{"compound": "NaMgP", "space_group": "P63mc", "method": "PBE0", "theoretical lowest direct bandgap [eV]": 2.319}
{"compound": "AlB₅N₆", "space_group": "R32", "method": "LAK", "theoretical lowest direct bandgap [eV]": 4.539}
{"compound": "ZnGeO₂", "space_group": "C2/m", "system": "P = 4.5 GPa", "method": "HSE06@PBE", "theoretical lowest direct bandgap [eV]": 2.725}
{"compound": "4H-SiC", "space_group": "P6₃mc", "system": "P = 5 GPa", "measured": "SiC (cubic, F-43m) at ambient pressure: smallest direct gap 6.0 eV (300 K)", "method": "vdW-DF", "theoretical lowest direct bandgap [eV]": 3.602}